Simulation summary

GeRu4Ti3 in Pmmm, neutral Ti vacancy (V(Ti)), site 2r at 0 0.5 0.25, Ti-rich
functional: r2SCAN
unrelaxed formation energy E_f: 4.22 eV
ΔM_tot: 0.0 Bohr magnetons